HSE06 predicts that ThO(TeO3) in P21/c has a computed E_gap of 5.24 eV.